Calculations on the reaction SiH3CH3(g) → SiH2CH3* + H* (dissociative adsorption) at two neighbouring rebonded atoms at a step's foot (bare Ge and bare Ge) on otherwise H-covered Si(001)-(2×1) with SB steps (rebonded) (4.73 nm² cell) with r2SCAN+rVV10 yield a R(Si-Ge) in the transition-state geometry, new bond of 3.01 Å, a R(H-Ge) in the transition-state geometry, new bond of 1.87 Å, a R(Si-H) in the transition-state geometry, bond broken of 1.64 Å and a lower bound on the TS imaginary frequency of 98 1/cm. Calculations on initially bare AlN(10-10), after adsorbing 2.2 HCl per nm² (0.93 nm² cell) with HSE06//r2SCAN+rVV10 yield a surface-modification-induced change in vacuum level relative to the electrostatic potential at the slab center of 1.05 eV. With LDA, we obtain for perovskite (SrTiO3)_4 containing 1 substitutional Zr at Ti positions ((001) film at 0% biaxial strain, space group P1) (remark: not checked against measurements; for one orientation of the dopants; its symmetry isn't settled) an energy of the strained cell relative to the stress-free cell of 3.1 meV per formula unit and an in-plane stress (σ_xx + σ_yy)/2 (tensile positive) of 1.2 GPa. With HSE06 on r2SCAN geometries, we obtain for an O atom (bonded to 1 Ga and 2 Zn; to 2 Ga and 1 Zn without the defect; 3.17 Å from the defect) at interstitial H (charge +1; as a hydroxyl; nearest metals In at 2.6 Å, Zn at 2.6 Å, Ga at 2.7 Å, In at 2.8 Å and Zn at 2.8 Å) in InGaZnO4 (amorphous, low density, 5.24 g/cm³) (remark: such values missed their lab check; a learned potential made the glass) a ¹⁷O C_Q of 4.66 MHz. With ωB97M-V//ωB97X-D3(BJ), we obtain for the gas-phase dissociative ionization e⁻ + Ti(SH)2 → Ti(SH) + SH⁺ + 2 e⁻ (remark: not checked against measurements) a 0 K thermochemical threshold energy of 14.13 eV. With HSE06-D3(BJ)//r2SCAN+rVV10, we obtain for the reaction GaCl3(g) → GaCl2* + Cl* (dissociative adsorption) at two neighbouring rebonded atoms at a step's foot (bare Si and bare Si) on otherwise H-covered Si(001)-(2×1) with SB steps (rebonded) (4.73 nm² cell) (remark: not checked against measurements) a reaction energy relative to the separated reactants of -3.25 eV. With transition-state theory on HSE06-D3(BJ)//r2SCAN+rVV10, we obtain for the reaction [C4H4N]* + HfCl4 → Cl* + [C4H4N]HfCl3 at a full inhibitor layer of pyrrole (bound by pyrrole + OH* → C4H4N* + H2O; 3.3 per nm²), less one molecule per cell, on amorphous HfO2 with 6.7 OH per nm² (1.19 nm² cell, gas at 10 Pa) (remark: not checked against measurements; from a constrained structure, not a true saddle; in the adsorbed product the ligand only bridges to the surface; one patch of a glass that a learned potential made; the products lie above the transition state; the separated products may be too high; with estimated vibrations) a log₁₀ of the net reaction rate per surface site (s⁻¹) at 150 °C, side reactions ignored of -9.2, a log₁₀ of the net reaction rate per surface site (s⁻¹) at 250 °C, side reactions ignored of -3.9 and a log₁₀ of the net reaction rate per surface site (s⁻¹) at 350 °C, side reactions ignored of -0.3. Calculations on Pt cluster with 6 atoms on Cu(100) (unreacted with the surface) with RPBE (remark: the same calculation in r2SCAN+rVV10 missed its lab check; a larger cell may hold a lower, longer shape; rests on an intact structure that is metastable against reacting with the surface) yield an energy of the heaped or upright form less the flat-lying form of 0.73 eV. With B2GP-PLYP-D3(BJ)//ωB97X-D3(BJ), we obtain for electron-impact cracking of W(CO)(NO) gas to W(NO)⁺ + CO + 2e⁻ (remark: not checked against measurements; spin-contaminated; a ground state's spin is unsure) a 0 K thermochemical threshold energy of 9.93 eV. Calculations on an O atom (bonded to 2 Ga and 1 Zn; 3.98 Å from the defect) at interstitial H (charge -1; as H on metal; nearest metals Zn at 1.7 Å, In at 1.9 Å, Zn at 2.5 Å, In at 2.9 Å and Zn at 3.2 Å) in amorphous In-Ga-Zn oxide (In:Ga:Zn = 1:1:4) with LAK on r2SCAN geometries (remark: such values missed their lab check; a learned potential made the glass; usually not the lowest form at this charge) yield a ¹⁷O C_Q of 5.26 MHz. With BEEF-vdW on rescaled rev-vdW-DF2 geometries, we obtain for P in place of one Cu atom 3.5 Å below the Al-terminated θ-CuAl2(001) surface (remark: the same calculation in rev-vdW-DF2 missed its lab check on pure metals) a ΔE_sub (P from PH3(g) − 3/2 H2(g), Cu to Cu(s)) of 0.96 eV. Calculations on a shorted capacitor of polar (Pca21) Hf0.5Zr0.5O2 (111) between Mo(111) electrodes (6 cation planes thick, ordered alloy, bcc Mo strained to fit the film, abrupt single-domain model, polarization counted from cubic fluorite, planes counted from the interface that the polarization points away from) with r2SCAN+rVV10 (remark: not checked against measurements; the electrode is strained by up to 7.2%) yield a mean net Bader charge on the cations of cation layer 1 of 2.52 e, a mean net Bader charge on the cations of cation layer 2 of 2.67 e, a mean net Bader charge on the cations of cation layer 3 of 2.67 e, a mean net Bader charge on the cations of cation layer 4 of 2.67 e, a mean net Bader charge on the cations of cation layer 5 of 2.67 e and a mean net Bader charge on the cations of cation layer 6 of 2.46 e. With r²SCAN, we obtain for an O atom (bonded to 1 Ga and 2 Zn; 2.80 Å from the defect) at an O vacancy holding one H (charge +1; as H on metal; the missing O was bonded to 4 Zn; nearest metals Zn at 1.7 Å, Zn at 2.1 Å, Zn at 2.7 Å, Zn at 2.7 Å and Ga at 3.2 Å) in non-crystalline Ga-Zn oxide of metal composition Ga:Zn = 1:5 (remark: such values missed their lab check; a learned potential made the glass) a ¹⁷O C_Q of -3.23 MHz and an EFG asymmetry parameter η of 0.81. Calculations on the gas-phase dissociation As(NCO)3 → As(NCO)2 + NCO with r2SCAN-D4//ωB97X-D3(BJ) (remark: not checked against measurements) yield a 0 K bond dissociation energy of 3.15 eV. With r2SCAN+rVV10, we obtain for one N2 molecule in vitreous Si2N2O (at one cell's lowest site, centred 2.62 Å from the nearest atom of the undisturbed glass, closest contact N to N 2.71 Å) (remark: not checked against measurements; a learned potential made the glass; for the intact gas, which may also react with the glass) a dissolution energy (referenced to the free gas, negative if favorable) of 0.24 eV and a zero-point energy (ZPE) contribution to the energy of solution of 0.05 eV. With HSE06, we obtain for wurtzite AlN with Be on 25% of the cation sites and Ge on 25% of the cation sites (stress-free, one quasi-random Al24Be12Ge12N48 cell) a low-frequency dielectric constant for E ⊥ c, clamped cell of 9.06 and a static dielectric constant parallel to c at constant strain, ε_∥^S of 10.15. With DLPNO-CCSD(T)/CBS//B3LYP-D4 plus ωB97M-V/SMD solvation, we obtain for Si–Si bond cleavage in the silicon cluster model SiH2(SiH3)-SiH3 by HF with HCl in aqueous solution (3 further explicit waters, etchant at 1 mol/L, its parts already together, direct path with no adduct) (remark: this method missed its lab check; the change with temperature is unreliable) a log10 of the reaction rate per bond in 1/s from the Eyring equation at 80 °C with the preassociated etchant complex at 1 M of -9.8. With r2SCAN+rVV10 with PBEsol's Born charges and ε∞, we obtain for a TiO2/SiO2 superlattice (rutile phase, (110) stacking) (2 and 2 cation planes in turn, stress-free, space group Pmma, the ideal rutile cell's axes a ≤ b, single domain at 0 K and fixed strain) (remark: this method missed its lab check; functionals disagree on whether it's polar; undoped rutile TiO2 comes out much too soft) an out-of-plane dielectric constant between fields of ±1 MV/cm of 23.4, a change in cross-plane polarization from 0 to 1 MV/cm of 1.98 μC/cm² and an energy stored per unit volume at 1 MV/cm along the layer normal of 0.98 J/cm³. With transition-state theory on r2SCAN+rVV10, we obtain for one H2 molecule in organosilicate glass (SiCOH) with CH2 as a quarter of its bridges (modelled as Si32C16O48H32) (at one cell's bottleneck, centred 1.87 Å from the nearest atom of the undisturbed glass, closest contact H to H 1.93 Å) (remark: not checked against measurements; the glass is a bond-switching model; uncertain by an order of magnitude or more; a real film may be far more permeable) a cell-specific log10 permeability (mol/(m s Pa), dilute gas, T = 25 °C) of -14.7, a cell-specific log10 permeability (mol/(m s Pa), dilute gas, T = 200 °C) of -13.8 and a cell-specific log10 permeability (mol/(m s Pa), dilute gas, T = 400 °C) of -13.3. With r2SCAN-D4//ωB97X-D3(BJ), we obtain for gaseous Me2SO (name: dimethyl sulfoxide) (remark: this method's mean absolute error is over its lab check's limit) an IE_v of 8.83 eV. Calculations on the reaction C5H13O2Si* → C3H7* + C2H6O2Si* at a full inhibitor layer of trimethoxy(propyl)silane (bound by Si(nPr)(OMe)3 → SiC5H13O2* + CH2O* + ½ H2; 2.0 per nm²) on clean tungsten (110) surface (1.48 nm² cell) with transition-state theory on r2SCAN+rVV10 (remark: this method missed its lab check on layers' densities and losses; an unconfirmed saddle; the products may lie far above their lowest places; with estimated vibrations) yield a lg(k_rev/s⁻¹), T = 250 °C of 10.6. Calculations on an O atom (bonded to 3 Ga at 1.88 to 1.93 Å) in amorphous-phase Ga2O3 (defect-free, quenched sample 3) with HSE06 on r2SCAN geometries (remark: such values missed their lab check; a learned potential made the glass) yield a ¹⁷O C_Q of 5.43 MHz. Calculations on D022 VNi3 in I4/mmm with HSE06 (remark: not checked against measurements; this method has a lower state, which isn't used) yield a spin-summed Fermi surface area of 24.5 Å⁻², a mean Fermi velocity v_F of 5.26 ×10⁵ m/s and a Fermi-level DOS per atom of 0.344 states/(eV atom). With r²SCAN, we obtain for a Ga atom (bonded to 5 O; 2.33 Å from the defect) at interstitial H (charge -1; as a hydroxyl; nearest metals Ga at 2.3 Å, In at 2.5 Å, In at 2.7 Å, In at 2.7 Å and In at 2.9 Å) in amorphous In-Ga oxide (In:Ga = 1:1) (remark: such values missed their lab check; a learned potential made the glass; metals trap two of the electrons, and in HSE06 such forms are almost never as stable as charge +1) a C_Q(⁷¹Ga) of -16.8 MHz and an EFG asymmetry parameter η of 0.44. With HSE06 + Boltzmann transport with a constant mean free path, we obtain for NbRh3 in No. 194 (r2SCAN structure) (remark: not checked against measurements) an orbital magnetoresistance with the field perpendicular to the current (three-axis average, field × mean free path = 100 T nm) of 2.2 %, an orbital magnetoresistance with the field perpendicular to the current (three-axis average, field × mean free path = 1000 T nm) of 33 %, an orbital LMR at B × MFP = 100 T nm (mean of three axes) of 0.43 % and an orbital LMR at B × MFP = 1000 T nm (mean of three axes) of 5.5 %. Calculations on tungsten disilicide in No. 139 (C11b structure, in biaxial tension in (100), equal strains in the plane, free along its normal) with r²SCAN (remark: past the first instability in r2SCAN) yield a minimum phonon frequency over q-points commensurate with a small supercell at a biaxial strain of 10% (excluding acoustic modes at Γ, imaginary given as negative) of -1.88 THz. With r²SCAN, we obtain for P42/nmc Hf0.5Zr0.5O2 containing 12.5 cation% Al, 6.25 cation% Si and compensating vacancies on 3.12% of O sites (stress-free, one quasi-random Hf13Zr13Al4Si2O62 cell) (remark: the same calculation in r2SCAN+rVV10 missed its lab check; the polar phase is strongly distorted; the tetragonal cell is distorted, and is tetragonal only on average) a total energy relative to the ferroelectric orthorhombic phase (Pca21) of -107.1 meV per formula unit. Calculations on the etch step (*O)3Si(SH) + HF(g) + H2O(g) → (*O)3SiF + H2O(g) + H2S(g) (HF replacing SH, with H2O as the proton's relay) on α-cristobalite SiO2(101) at a single-silanol coverage of 4.9 groups/nm² (1.63 nm² cell) with transition-state theory on RPBE//r2SCAN+rVV10 (remark: r2SCAN+rVV10 missed its lab check on barriers) yield a common logarithm of the rate coefficient in s⁻¹ for crossing the barrier from the adsorbed state at 25 °C of -12.6, a common logarithm of the rate coefficient in s⁻¹ for crossing the barrier from the adsorbed state at 250 °C of -2.4 and a common logarithm of the rate coefficient in s⁻¹ for crossing the barrier from the adsorbed state at 600 °C of 3.0. Calculations on an In atom (neighbours O at 2.04, 2.13, 2.19 and 2.38 Å; H at 1.73 Å; nearest metal Zn at 3.15 Å; 1.73 Å from the defect) at interstitial H (charge -1; as H on metal; nearest metals In at 1.7 Å, In at 2.2 Å, Zn at 2.3 Å, Zn at 3.4 Å and In at 3.5 Å) in amorphous 10:1:1 indium-gallium-zinc oxide with r²SCAN (remark: such values missed their lab check, which had only other elements; a learned potential made the glass; usually not the lowest form at this charge; includes a lasting rearrangement of the glass) yield a nuclear quadrupole interaction constant C_Q(¹¹⁵In) of -292 MHz and an EFG asymmetry parameter η of 0.74. Calculations on Pt on Si's site in CoSi in P213 with PBEsol (remark: not checked against measurements; it's magnetic in only some functionals) yield a defect formation energy relative to the lowest-energy Pt site at the Co-rich limit where a native defect becomes spontaneous of 0.00 eV, a defect formation energy relative to the lowest-energy Pt site at the Si-rich limit where a native defect becomes spontaneous of 3.60 eV and a formation energy relative to the most stable Pt site, at the midpoint of the chemical potential range of 1.56 eV. Calculations on the Σ5 (001) twist grain boundary in CsCl-type IrAl with RPBE (remark: not checked against measurements; a lower structure may exist) yield a separation work of 3.03 J m⁻². With r2SCAN+rVV10, we obtain for a full inhibitor layer of (diethylamino)trimethylsilane (bound by SiMe3(NEt2) → SiC7H18N* + ½ H2) on TiN (100), bare (1.78 nm² cell, 1.7 molecules per nm²) (remark: this layer may not form) an electron work function of 2.76 eV.